Calculated properties

HfPtPd2 (space group I4/mmm), (100) surface, 4.0 Å film / BEEF-vdW / density of electronic states g(E) within roughly 0.2 eV on either side of the Fermi level: 0.455 states/eV per atom
Zr<sub>4</sub>Ag(110) slab (space group I4/m), 10.0 Å thick layer / r²SCAN / mean NN distance: 2.929 Å / slab thickness between the outermost nuclei: 8.464 Å / shortest interatomic contact: 2.845 Å
InGa<sub>2</sub>PAs<sub>2</sub> (space group P3m1), C<sub>P</sub> (site 2 of 2), 1/8 substitution / MS-B86bl (remark: doubtful: the moment doesn't fit the electron count, so bands are partly filled on this k-mesh) / net μ<sub>spin</sub> per cell: 0.552 Bohr magnetons / maximum atom-resolved spin moment: 0.028 Bohr magnetons
Ba<sub>2</sub>Sr<sub>3</sub>InGa<sub>5</sub> (space group P-6m2), neutral V<sub>Ga</sub> (4-fold site), supercell size: 33 atoms, reference: pure elements / HSE06 (remark: doubtful: it includes the strain energy of another functional's geometry) / E<sub>form</sub>: 1.41 eV
CsSrN<sub>9</sub> (space group C2/c) / HSE06 / calculated largest energy gap near the Fermi level: 5.189 eV / calculated HOMO-LUMO gap: 5.189 eV
double perovskite MgLa<sub>2</sub>RhO<sub>6</sub>(010) slab, 8.4 Å thick layer / PBEsol / E<sub>vac</sub> − E<sub>F</sub>: 5.04 eV
VPO4F (space group C2/c), Fe substituting for V, 1 in 4 / HSE06 (remark: doubtful: it includes the strain energy of another functional's geometry) / substitution energy E<sub>sub</sub>: 4.37 eV
tetragonal NaAlH<sub>4</sub>, neutral V<sub>Na</sub>, supercell size: 60 atoms, reference: pure elements / r²SCAN / E<sub>form</sub>: 4.49 eV
La<sub>2</sub>ZrRh<sub>4</sub>Sb<sub>3</sub> (space group P-4m2) / PBEsol (remark: doubtful: it relaxed to a cell whose proportions differ from the given one's by over 8%) / density of electronic states g(E) within roughly 0.4 eV on either side of the Fermi level: 0.723 states/eV per atom
BaSrFe<sub>2</sub>O<sub>6</sub> (space group P4/mmm), neutral V<sub>Sr</sub>, supercell of 40 atoms / HSE06 / net μ<sub>spin</sub> per cell: 30 Bohr magnetons / maximum atom-resolved spin moment: 3.631 Bohr magnetons
ZrTiSe<sub>3</sub>Te (space group P3m1), Ga<sub>Ti</sub>, 1/4 substitution / PET-OMat-S (machine-learned potential) (remark: doubtful: it includes the strain energy of another functional's geometry) / substitution energy E<sub>sub</sub>: 2.19 eV
WS<sub>2</sub>O (space group Cmme) / HSE12 (remark: doubtful: it relaxed to a cell whose proportions differ from the given one's by over 8%) / V/N: 26.3 A^3/atom
Mg<sub>2</sub>Cd<sub>2</sub>S<sub>3</sub>Te (space group R3m) / r2SCAN+rVV10 / calculated VBM–CBM gap: 0.93 eV
Sc<sub>8</sub>C<sub>2</sub>N<sub>3</sub> (space group C2/m), P<sub>C</sub>, 1/4 substitution / r2SCAN+rVV10 / density of electronic states g(E) within roughly 0.4 eV on either side of the Fermi level: 0.440 states/eV per atom
Au<sub>3</sub>Cu(001) slab (space group Pmmn), 9.8 Å thick layer / HSE12s (remark: doubtful: it includes the strain energy of another functional's geometry) / surface formation energy: 0.89 J/m2
MgBi2O6 (space group P42/mnm), S substituting for O (site 1 of 2), 1 in 24 / LDA / calculated HOMO-LUMO gap: 0.062 eV
La<sub>3</sub>Pt<sub>3</sub>P<sub>2</sub>, (001) surface slab, slab thickness of about 8 Å, indexed in the ordered cell, Pt atoms nearest the surface replaced with Pd / rMS-RPBEl / calculated VBM–CBM gap: 0.00 eV
In2S3 (space group I41/amd), Sb substituting for S (site 1 of 3), 1 in 24 / LDA (remark: doubtful: it includes the strain energy of another functional's geometry) / substitution energy E<sub>sub</sub>: 2.69 eV
Sc3MnAl3Si2 (space group P-62m) / SevenNet-0 (machine-learned potential) (remark: not the ground state) / V/N: 16.8 A^3/atom
Y<sub>5</sub>RhAu<sub>4</sub>(110) slab (space group P4/mmm), 5.0 Å thick layer / r²SCAN / E<sub>vac</sub> − E<sub>F</sub>: 3.28 eV
delafossite ScCuO<sub>2</sub> (space group R-3m), Cd<sub>Sc</sub>, 1/13 substitution / r²SCAN / net μ<sub>spin</sub> per cell: 1 Bohr magnetons / maximum atom-resolved spin moment: 0.104 Bohr magnetons
CsRbH<sub>2</sub>Br<sub>3</sub>Cl (space group C2) / r2SCAN50 / V/N: 31.6 A^3/atom
Al<sub>5</sub>P<sub>2</sub>Sb<sub>3</sub> (space group Imm2), neutral V<sub>Sb</sub> (site 1 of 2), supercell of 30 atoms / B3LYP / calculated largest energy gap near the Fermi level: 0.803 eV / calculated HOMO-LUMO gap: 0.803 eV / net μ<sub>spin</sub> per cell: 0.999 Bohr magnetons / maximum atom-resolved spin moment: 0.149 Bohr magnetons
Ga<sub>5</sub>N<sub>2</sub>As<sub>2</sub>Sb (space group Cm) / PBEsol / ΔH<sub>f</sub>: -0.11 eV per atom